When N on O's site next to N on O's site in cubic Y2O3 (Ia-3) (in its lowest form at each charge) is calculated with HSE06 (remark: depends on the cell's size; its two charges lie on unlike sites or axes; not checked against measurements), the transition level (4+/3+) above Ev is 0.82 eV.
When the reaction Ir(C2H4)2(acac)* → Ir(C2H4)2* + acac* on Ir(211) precovered with 7.7 CO per nm² (1.82 nm² cell, acac: acetylacetonate) is calculated with harmonic transition-state theory on rev-vdW-DF2 (remark: this method missed its lab check on clean surfaces' barriers; the barrier may be too high, as the path starts above the reactants' lowest state; DFT didn't follow the whole path; may be too fast, as any rise to the separated fragments isn't counted), the decadic logarithm of the forward rate coefficient in s⁻¹ at 200 °C is 8.8, the decadic logarithm of the forward rate coefficient in s⁻¹ at 300 °C is 9.5, the decadic logarithm of the forward rate coefficient in s⁻¹ at 400 °C is 10.1 and the log10 γ (reaction probability per gas-phase collision with the surface, no blocking by the layer, 300 °C) is -3.2.
When a single Cr adatom at an A step (with a square microfacet) of Rh(111) is calculated with RPBE (remark: the same calculation in r2SCAN+rVV10 missed its lab check on barriers), the migration barrier on the upper terrace, by hopping is 0.117 eV, the barrier to adatom hopping along the ascending step edge, on the lower terrace side is 0.439 eV, the step-descent barrier by hopping, from the upper step edge is 0.425 eV, the additional step-edge barrier for hopping down, taken as descent saddle energy minus terrace saddle energy is 0.454 eV, the Ea for step descent by exchange (initial state at the upper step edge) is 0.377 eV and the ΔEES for the exchange mechanism, ETS(descent) − ETS(terrace) is 0.406 eV.
When a Mo interstitial defect in Ge4SeS3 (P-1) (ordered phase of the alloy) is calculated with r2SCAN+rVV10, the d_min(Mo–S), q = +4 is 2.41 angstrom, the d_min(Mo–Ge), q = +2 is 2.45 angstrom, the d_min(Mo–Ge), q = 0 is 2.39 angstrom, the d_min(Mo–Ge), q = -2 is 2.46 angstrom and the d_min(Mo–S), q = -4 is 2.40 angstrom.
When interstitial Br diffusion in tungsten carbide (WC) (P-6m2) (Br on the C site with that atom kicked out in the ground state, along the fastest diffusion direction, in the (001) plane) is calculated with r2SCAN + harmonic transition-state theory (remark: not checked against measurements; the small cell strains the interstitial, raising its energy; the small cell strains the saddle, raising its energy; one saddle of the network is mostly a move of host atoms, with an assumed prefactor; a lower path may have been missed; most of the impurity would be trapped at vacancies, so a measured diffusivity would be lower), the log10 diffusivity (m²/s, T = 100 °C) is -93.7, the log10 diffusivity (m²/s, T = 400 °C) is -55.0, the log10 diffusivity (m²/s, T = 800 °C) is -37.1, the Arrhenius activation energy Ea of diffusion at 400 °C is 6.42 eV and the log₁₀ of the diffusivity prefactor in m²/s at 400 °C is -7.0.
When the reaction Ga-O + H2 → Ga-H + H-O of one molecule with one Ga-O bond in vitreous Ga2O3 (at a typical 1.87 Å bond making Ga–O–Ga angles of 111° and 121°, target Ga bonded to 4 O, leaving O to 3 Ga) is calculated with r2SCAN+rVV10 (remark: not checked against measurements; a learned potential made the glass; other bonds change too; the search is unsure in glasses with a metal), the reactant complex energy with respect to the isolated molecule and the empty glass is 1.00 eV.
We ran r2SCAN+rVV10 on the band of the O-H stretch of hydrogen-bonded OH bonded to Ge (mixed with the O-H stretch of hydrogen-bonded OH bonded to Si; the lower in wavenumber of 2 such; one mode per cell) at the reacting site before the step Ge-O-H* + HfCl4 → Ge-O-HfCl3* + HCl (earlier: GeCl4 binds at O-H and loses Cl as HCl, then H2O replaces the grafted group's Cl with OH, releasing HCl (three times)) on SiO2(101) (α-cristobalite, 4.9 single silanols/nm²) (simulation cell of 1.6 nm²) (remark: not checked against measurements) and found that its surface-normal component of the infrared intensity per cell is 11 km/mol.
We ran PBEsol (partly with r2SCAN force constants) + T-matrix and Boltzmann transport on Mo on Al's site in wurtzite AlN (P63mc) (charge -1, 4 unpaired electrons, no free-carrier scattering, 1e20 defects/cm³, averaged over directions) (remark: the same calculation in r2SCAN missed its lab check on dopants that give free carriers; the defect's scattering is probably a little low; leaves out scattering by the defect's spin or reorientation; rough, as an atom is too loosely held to be harmonic; rough, as its distortion may be an artifact of one k-point) and found that its 300 K lattice thermal conductivity with phonon MFPs boundary-limited to 20 nm is 26.4 W m-1 K-1, its 300 K lattice thermal conductivity with phonon MFPs boundary-limited to 100 nm is 50.7 W m-1 K-1 and its 300 K lattice thermal conductivity with phonon MFPs boundary-limited to 1000 nm is 72.1 W m-1 K-1.
We ran RPBE//rev-vdW-DF2 on the elementary step MoO2Br2* → MoO2Br* + Br* on the Si termination of tetragonal MoSi2(112) at 12.1 nm⁻² O precoverage (A = 1.24 nm²) (remark: the surface itself rearranges; the layer rearranges into a higher form than its reference, and a lower one may exist; the layer has a lower arrangement that the search missed; may include a further rebuilding of the surface) and found that its reverse Ea relative to isolated adsorbed products is 2.80 eV.
We ran transition-state theory on RPBE//r2SCAN+rVV10 on the reaction O-Co(C5H5)* + H2O → O-Co(OH)* + CpH (co-reactant's ligand exchange; following O-H* + CoCp2 → O-Co(C5H5)* + CpH; the grafted Co is bonded to two O of the surface) on hydroxylated monoclinic HfO2(-111), with 2.3 terminal OH and 2.3 bridging OH per nm² (1.31 nm² cell) (remark: r2SCAN+rVV10 missed its lab check on barriers; a spin crossing wasn't calculated; the barrier may be largely the molecule's release from another site) and found that its base-10 logarithm of the per-site rate (s⁻¹, per free site) of barrier crossing from the gas at 1 Torr and 300 °C is -1.9, its base-10 logarithm of the per-site rate (s⁻¹, per free site) of barrier crossing from the gas at 1 Torr and 400 °C is -1.3, its base-10 logarithm of the rate constant (s⁻¹) at 100 °C, with the adsorbed state as the initial state is -0.9, its base-10 logarithm of the rate constant (s⁻¹) at 200 °C, with the adsorbed state as the initial state is 2.0, its base-10 logarithm of the rate constant (s⁻¹) at 300 °C, with the adsorbed state as the initial state is 3.9 and its base-10 logarithm of the rate constant (s⁻¹) at 400 °C, with the adsorbed state as the initial state is 5.2.
When 2H-MoS2 (P63/mmc) substitutionally doped with silicon to 7.7×10²⁰ cm⁻³ (2.08% of the sulfur sites) (bulk layered structure, periodically repeated neutral impurities, r2SCAN+rVV10 lattice of the pure host, spin-orbit coupling not included) is calculated with TASK on r2SCAN+rVV10 geometries (remark: not checked against measurements; the band edge that is followed isn't the host's outermost in this method), the theoretical undoped band-gap energy Eg0 is 1.225 eV.
When [Cd(C2H3O2)2(H2O)3] dissolved in water (distorted octahedral, singlet, ligand bound by 3 carboxyl O; ligand, in any protonation state: acetate) is calculated with B3LYP-D4/C-PCM with no outer waters, the highest harmonic vibrational frequency is 3828 cm^-1.
We ran transition-state theory with Eckart tunneling on ωB97M-V//ωB97X-D3(BJ) on the gas-phase protonolysis Ir(acac)(CO)2 + CH3SH → Ir(CH3S)(CO)2 + Hacac (Hacac: acetylacetone (enol), acac: acetylacetonate) (remark: this method missed its lab check on rates; in ωB97M-V at 300 °C it's limited by the products' separation, so only an upper bound; part of the path wasn't followed, so the barrier may be higher) and found that its log10 k at 100 °C (high-pressure limit, k in cm³ molecule⁻¹ s⁻¹) is -22.3, its log10 k at 200 °C (high-pressure limit, k in cm³ molecule⁻¹ s⁻¹) is -19.3, its log10 k at 300 °C (high-pressure limit, k in cm³ molecule⁻¹ s⁻¹) is -17.6 and its log10 k at 400 °C (high-pressure limit, k in cm³ molecule⁻¹ s⁻¹) is -16.9.
When an ordered monolayer of the amine C18H39N (R-NH2 → RNH2*, R = octadecyl) on adsorbate-free GaN(10-10) (coverage 3.04 molecules nm⁻², 1 per surface cell) is calculated with BEEF-vdW on rev-vdW-DF2 geometries (remark: this kind of calculation missed its lab check; such changes were mostly too negative; protons moved, so the layer isn't quite the equation's product), the ΔΦ (vacuum level shift, no band bending) is -0.68 eV.
When SiI3CH3 adsorbed on the (131) surface of C54-phase TiSi2 with mixed Si/Ti termination (lattice parameters a < b < c) is calculated with RPBE//rev-vdW-DF2 (remark: the same calculation in rev-vdW-DF2 missed its lab check on binding energies; an adsorbate has partly split; some starts fell apart, so it may be short-lived), the Gibbs free energy change on adsorption (harmonic) at 200 °C and 10 Pa is 0.38 eV, the Gibbs free energy change on adsorption (harmonic) at 300 °C and 10 Pa is 0.63 eV and the Gibbs free energy change on adsorption (harmonic) at 400 °C and 10 Pa is 0.89 eV.
We ran PBEsol on La,V co-doped antipolar orthorhombic Pbca ZrO2 with 6.25% La and 6.25% V on the cation sites (σ = 0, single SQS configuration, Zr28La2V2O64) (remark: not checked against measurements) and found that its total energy difference with respect to the monoclinic polymorph is 41.9 meV per formula unit.
We ran r2SCAN+rVV10 on one He atom in vitreous La2Si2O7 (at one cell's bottleneck, in a ring of 3 La, 1 Si and 4 O atoms, centred 1.87 Å from the nearest atom of the undisturbed glass, closest contact He to O 2.09 Å, at the transition state) (remark: a learned potential made the glass) and found that its highest harmonic frequency of the guest (host atoms fixed) is 680 cm^-1 and its harmonic vibrational frequency of the guest's 2nd highest mode with the glass atoms frozen is 570 cm^-1.
We ran r2SCAN molecular dynamics on the recoil ejection of Si(NH2) from the surface of structurally rearranged amorphous Si3N4 surface bearing NH2 and NH groups (centre-of-mass kick of 15.18 eV on Si(NH2) along the outward normal, anchored by 3 Si-N bonds, Si 2.25 Å under the highest atom, 1.16 nm² cell, 0 K, one trajectory, fragment defined as the kicked atoms plus attached ligands, excluding any that came off) (remark: a learned potential made the glass) and found that its sphere-projected magnetic moment of the leaving fragment at 6.63 fs is 0.00 Bohr magnetons, its sphere-projected magnetic moment of the leaving fragment at 14.79 fs is 0.00 Bohr magnetons, its sphere-projected magnetic moment of the leaving fragment at 24.56 fs is 0.23 Bohr magnetons, its sphere-projected magnetic moment of the leaving fragment at 43.01 fs is 0.45 Bohr magnetons, its sphere-projected magnetic moment of the leaving fragment at 70.24 fs is 0.38 Bohr magnetons and its sphere-projected magnetic moment of the leaving fragment at 97.23 fs is 0.36 Bohr magnetons.
When a single Ag adatom on Al(100) is calculated with RPBE (remark: the same calculation in r2SCAN+rVV10 missed its lab check on metal adatoms), the energy of adsorption from the free atom (negative for stable adsorption) is -2.167 eV.
When the reaction MoH2Cp2* + O* → MoH2(cyclo[CCHCHCHCH])(Cp)* + OH* on Mo(111) is calculated with r2SCAN+rVV10//rev-vdW-DF2 (remark: this method puts whole depositions too far uphill; an adsorbate's ring lies on the surface, and has nearly left its metal), the ΔEr (each adsorbed species calculated separately) is 0.25 eV.
When the C-N pair (C_N–N_O) in sinoite (disilicon dinitride oxide) (charge +1, spin 1/2, about C1 symmetry, nucleus: O with 2 Si at 1.61 to 1.62 Å, 4.95 Å from the atom with the most spin) is calculated with PBEsol on HSE06 geometries, the isotropic hyperfine interaction with the oxygen-17 nucleus is -1.91 MHz, the anisotropic ¹⁷O hyperfine coupling constant b (A∥ = a + 2b) is -0.28 MHz, the ¹⁷O nuclear quadrupole coupling e²Qq/h is -4.99 MHz and the net spin within the atom's Voronoi cell is 0.002 electrons.
We ran r2SCAN on a Ga atom (bonded to 4 O; 3.98 Å from the defect) at interstitial H (charge -1; as H on metal; nearest metals Ga at 1.6 Å, Zn at 1.8 Å, Ga at 2.9 Å, Ga at 3.2 Å and In at 3.4 Å) in a-In–Ga–Zn–O with cation ratio In:Ga:Zn = 3:2:1 (remark: not checked against measurements; a learned potential made the glass; usually not the lowest form at this charge; without the cell's charged background, about 0.2 eV higher per unit of positive charge; with the core hole its sign may differ) and found that its Ga 1s binding energy shift in the initial-state approximation, relative to the Ga mean in the pristine film is 0.02 eV and its initial-state ΔBE(Ga 1s) vs. the same atom without the defect is -0.04 eV.
We ran HSE06 on Al on Zn's site near the interface of amorphous Al2O3 on amorphous InGaZn4O7 (3.8 Å into the amorphous InGaZn4O7 from interface 2, at a site bonded to 5 O) (remark: one site in one model) and found that its M_tot (spin) for charge state +1 is 0.00 Bohr magnetons, its nearest-neighbor distance of the Al atom, to O, charge state +1 is 1.825 angstrom and its IAO-based partial atomic charge on Al at total charge +1 is 1.19 e.
We ran r2SCAN-D4//ωB97X-D3(BJ) on the protonolysis channel of the gas-phase HfF4 + CH3CH(CH3)OH reaction leading to Hf(CH3CH(CH3)O)F3 + HF (remark: the same calculation in ωB97M-V missed its lab check on transition metals' reaction enthalpies) and found that its 298 K reaction enthalpy is 31.5 kJ/mol.